Calculated properties

Within r²SCAN, Bi₂Ba₃O₆ [I4/mmm] (remark: has imaginary modes) is found to have a largest imaginary phonon frequency of -97 1/cm, a high-frequency edge of the phonon DOS of 635 1/cm and a highest longitudinal-optic mode frequency at the Brillouin zone centre of 635 1/cm.
Within r²SCAN, AuNi₄Sc [F4̄3m] is found to have an average vibrational frequency of the scandium atoms of 205 1/cm, an average vibrational frequency of the nickel atoms of 195 1/cm and an average vibrational frequency of the gold atoms of 88 1/cm.
Hole carriers in sodalite-type Mg₄P₆N₁₂S was studied in r2SCAN + SOC (remark: The holes are so heavy that they may hop rather than move in bands, which the calculation assumes), where its Seebeck coefficient (1e+18 cm⁻³ doping, 900 K) equals 877 μV/K, its Seebeck coefficient (1e+19 cm⁻³ doping, 900 K) equals 679 μV/K, its Seebeck coefficient (1e+20 cm⁻³ doping, 900 K) equals 480 μV/K and its Seebeck coefficient (1e+21 cm⁻³ doping, 900 K) equals 281 μV/K.
K₂Se₂ [P6̄2m] was studied in HSE06 + SOC, where its undoped Seebeck coefficient at 900 K in the density-of-states scattering model equals -809 μV/K.